Compound  Symmetry  System  Method  Remark  Result
one Fe atom on free-standing pristine monolayer 1H-MoSe2  -  -  rev-vdW-DF2 on r2SCAN+rVV10 geometries  the same calculation in r2SCAN+rVV10 missed its lab check  E_ads at the most favorable site, referenced to the isolated atom, positive for binding 1.86 eV; transition-state energy relative to the isolated atom, for passage through the sheet -1.15 eV
indium gallium zinc oxide (ZnInGaO₄)  R3m  Gd-for-Ga substitution  r2SCAN with HSE06 band edges  -  only stable charge state 0.00 e
CoH(PF₃)₂(ads) on CoSi(100) with Co/Si termination  -  -  RPBE//rev-vdW-DF2  the same calculation in rev-vdW-DF2 missed its lab check  formation energy relative to Co(s), HF(g), PH₃(g) and H₂(g) -3.67 eV
freestanding (111)-oriented Hf₀.₅Zr₀.₅O₂ thin film 5 cation layers thick, cut from the ferroelectric orthorhombic Pca2_1 phase  -  polarized along c, alternating planes of hafnium and zirconium, 1 oxygen per 45 Å² of each face exchanged for 2 chlorine apiece  r2SCAN+rVV10  not checked against measurements; it may have no barrier to the lower form; only metastable  expansion (+) or contraction (−) of the 1–2 cation layer spacing relative to bulk (numbering starts at the face the polarization points toward) 1.0 %; expansion (+) or contraction (−) of the 2–3 cation layer spacing relative to bulk (numbering starts at the face the polarization points toward) 0.5 %; expansion (+) or contraction (−) of the 3–4 cation layer spacing relative to bulk (numbering starts at the face the polarization points toward) 0.9 %; expansion (+) or contraction (−) of the 4–5 cation layer spacing relative to bulk (numbering starts at the face the polarization points toward) 1.2 %
diamond cubic silicon  -  defect pair of substitutional N and substitutional Ge, charge 0, spin 1/2, about C3v symmetry, nucleus: Si with 4 Si at 2.35 Å, 3.77 Å from the atom with the most spin, mean of 3 alike  PBEsol on HSE06 geometries  sensitive to the k-mesh  local spin population from Voronoi analysis 0.034 electrons
bare Cu(111) surface  -  ordered monolayer of the phosphonic acid C2H7O3P (R-PO(OH)2 → RPO3H* + ½ H2, R = ethyl)  BEEF-vdW on rev-vdW-DF2 geometries  not checked against measurements; a small difference, which magnifies errors  differential reaction energy per molecule from 3.64 to 4.55 molecules/nm² (negative = favorable) -1.3 eV; differential reaction energy per molecule from 4.55 to 5.21 molecules/nm² (negative = favorable) 0.8 eV
Bi on S's site in free-standing monolayer 1T-SnS2  -  -  DFT-HSE06  a lower bound, as the guest's own compounds aren't counted; not checked against measurements  Sn-rich formation energy for charge state q = 0, with bismuth supplied from solid Bi 1.67 eV; S-rich formation energy for charge state q = 0, with bismuth supplied from solid Bi 2.35 eV
V adatom on a free-standing 1T-PtSe₂ monolayer with a nearest-neighbour Se divacancy across the layer, one vacancy in the top and one in the bottom face  -  adsorption geometry, 46-atom sheet under periodic boundary conditions  HSE06+rVV10 on r2SCAN+rVV10 geometries  -  highest occupied level relative to vacuum on the atom side -5.69 eV; E_LUMO vs. vacuum level on the side with the atom -4.51 eV
low-cristobalite SiO₂(101) (single-silanol coverage: 4.9 nm⁻²)  -  band of the C-H stretch of CH bonded to two C and Hf (8 modes per cell) at the reacting site after the step O-H* + Hf(MeCp)2Me(OMe) → O-Hf(MeCp)2(OMe)* + CH4, simulation cell of 1.6 nm²  r2SCAN+rVV10  such values missed their lab check in r2SCAN+rVV10; the product may have lower forms  harmonic wave number of the lowest-energy mode in the band 3197 cm-1; highest harmonic normal-mode frequency within the band 3252 cm-1; vibrational wavenumber (harmonic, probing field normal to the surface) 3230 cm-1; infrared absorption wavenumber (harmonic approx., in-plane field) 3246 cm-1
zinc-blende indium phosphide  F4̄3m  Cr interstitial  DD-RSH-CAM  a lower state may be missing; less sure for a partly filled d or f shell; a charge may not be stable; this method missed its lab check  trap level E_t − E_v (+2/+1) 0.24 eV; trap depth E_c − E_t (+2/+1) 1.21 eV
non-crystalline Al₂O₃ with 7.2 surface OH groups per square nanometer  -  MoO2Cl2 adsorbed on a full inhibitor layer of methanesulfonic acid (bound by MeSO3H + OH* → CH3SO3* + H2O; 3.6 per nm²), less one molecule per cell,, supercell area of 1.11 nm²  ωB97M-V//r2SCAN+rVV10  not checked against measurements; includes a rearrangement of the surface; one patch of a glass that a learned potential made; the slab has a lower form  energy change on adsorption of the intact molecule (negative if bound) -1.23 eV
Li2In  Cmcm  r2SCAN structure, axes c < a < b  r2SCAN + spin-orbit coupling  -  G/A (ballistic) across (001) 0.548 ×10¹⁵ S/m²; G/A (ballistic) across (100) 0.458 ×10¹⁵ S/m²; G/A (ballistic) across (010) 0.337 ×10¹⁵ S/m²; G/A (ballistic) across (110) 0.449 ×10¹⁵ S/m²; G/A (ballistic) across (101) 0.494 ×10¹⁵ S/m²; G/A (ballistic) across (011) 0.534 ×10¹⁵ S/m²
MnP-type NiSi(010) / hcp Ti(0001) junction  -  bottom-up sequence, lattice matching 1:4 (surface cells), largest strain 2.7%, in-plane rotation of close-packed rows 13° per successive crystal  RPBE  the same calculation in r2SCAN missed its lab check; an idealized interface; a lower structure may exist  work of adhesion (WoA) at the bottom NiSi/top Ti interface 3.85 J m⁻²
N-doped Ru(101̄1) (one substitutional dopant, site 4.4 Å below the surface)  -  N shifts off the site during geometry optimization  BEEF-vdW on rescaled rev-vdW-DF2 geometries  the same calculation in rev-vdW-DF2 missed its lab check on pure metals  substitution energy E_sub with NH₃ gas minus 3/2 H₂ as the N reservoir and solid Ru as the Ru reservoir 4.17 eV
amorphous indium-zinc oxide (2:1 In:Zn)  -  O atom (bonded to 3 In and 1 Zn; to 2 In and 1 Zn without the defect; 3.42 Å from the defect) at interstitial H (charge -1; as a hydroxyl; nearest metals In at 2.5 Å, In at 2.8 Å, In at 2.8 Å, In at 3.1 Å and In at 3.4 Å)  DFT-r2SCAN  not checked against measurements; a learned potential made the glass; metals trap two of the electrons, and in HSE06 such forms are almost never as stable as charge +1; includes a lasting rearrangement of the glass; without the cell's charged background, about 0.2 eV higher per unit of positive charge; with the core hole its sign may differ  initial-state contribution to the O 1s binding energy shift from the average over O atoms in the defect-free film -0.30 eV; initial-state contribution to the O 1s binding energy shift, referenced to the same atom with no defect present -0.37 eV
Co_Mo point defect in suspended monolayer 2H-MoSe₂  -  -  DFT-HSE06  such values missed their lab check  trap level E_t − E_v (+2/+1) -0.51 eV; trap depth E_c − E_t (+2/+1) 2.48 eV; ε(+2/+1) vs. vacuum -6.23 eV; trap level E_t − E_v (+1/0) 0.41 eV; trap depth E_c − E_t (+1/0) 1.57 eV; ε(+1/0) vs. vacuum -5.32 eV
clean Ir(111) surface  -  C atom (in C3H9Si; bonded to 3 H and Si; one of 3 alike) of reacted SiHMe3 (split into C3H9Si (on Ir) and H (on Ir)), surface coverage 0.98 nm⁻²  r2SCAN on r2SCAN+rVV10 geometries  other products may be lower  C Bader charge (ground state) -0.73 e; Bader atomic charge q(C) in the core-hole final state, hole charge counted -1.40 e; number of electrons gained by the adsorbate on core-hole formation from Bader analysis, which overestimates the charge transfer 0.48; initial-state ΔBE(C 1s) range across like atoms (max − min) 0.08 eV
wurtzite AlN  P63mc  Ni on Al's site  DFT-HSE06  -  Ni–N nearest-neighbour bond length for charge -2 2.01 Å; nickel displacement from the lattice site in the -2 charge state 0.28 Å
octafluorocyclobutane adsorbed on a free monolayer of MoS2, with one top S in 16 missing  -  coverage 0.72 per nm², intact  r2SCAN+rVV10  -  adsorbate net charge from Bader analysis -0.04 e; adsorbate-induced shift of the vacuum level -0.05 eV
first activated complex formed as HF breaks the Si–N bond of Si(NHSiH₃)F₂–NHSiH₃ (a cluster mimicking silicon nitride) in aqueous medium  -  3 further explicit waters, etchant at 1 mol/L, associative path; at this point: Si-F forms and 2 H transfers  B3LYP-D4/C-PCM  -  d(Si–N) for the bond to the leaving group 1.694 Å; magnitude of the imaginary vibrational frequency 149 cm-1; Si-F distance (forming bond) 2.414 Å; ∠(forming bond, bond to LG) 81 degrees
EtI adsorbed on bare RuO2(110)  -  0.85 intact molecules per nm²  r2SCAN+rVV10  the slab's magnetism is unchecked; the slab's magnetism is probably much exaggerated  min. d(I–Ru), adsorbate I to surface Ru 2.81 Å; largest change in C-H bond length on adsorption 0.017 Å; largest change in I-C bond length on adsorption 0.004 Å; largest change in d(C–C) from the free to the adsorbed molecule 0.001 Å
Si substituting for Ti at the coherent interface of C54 TiSi2(001) with O-terminated α-quartz SiO2(0001)  -  one antisite atom per 0.59 nm², matched at 1:1 surface cells, rotated by 0.1°, SiO2 strained by -2.9% and -3.4%, with a the shortest axis and c the longest  RPBE  not checked against measurements; an idealized interface, with no sites tried inside the SiO2; the antisite atom relaxes over 1 Å off that site  lowest segregation energy, referenced to a substitutional site in bulk TiSi₂ (negative values favour segregation) -3.21 eV
beta-gallium(III) oxide  C2/m  vacant Ga site, charge -1, spin 1, on the Ga site with 4 O at a mean 1.84 Å, about C2h symmetry, nucleus: Ga with 6 O at 1.97 to 2.03 Å, part of the defect, 3.72 Å from the atom with the most spin  DD-PBE0 on HSE06 geometries  -  ⁶⁹Ga nuclear quadrupole coupling eQV_zz/h 20.1 MHz; local spin population from Voronoi analysis -0.001 electrons
ruthenium aluminide (RuAl)  Pm3̄m  -  PBEsol on rescaled r2SCAN geometries  not checked against measurements  bulk ballistic conductance per unit area along [12̄1] at 300 K 1.37 ×10¹⁵ S/m²